bare Ir(111) surface, ordered monolayer of the thiol C12H23F3S (R-SH → RS* + ½ H2, R = 12,12,12-trifluorododecyl), packing density 4.49 molecules/nm², 2 per supercell | rev-vdW-DF2 | number of gauche dihedrals in the tail chains: 0 per cell | mean number of adsorbate–substrate bonds: 2.5 per molecule | average S–Ir bond length (molecule–surface): 2.47 Å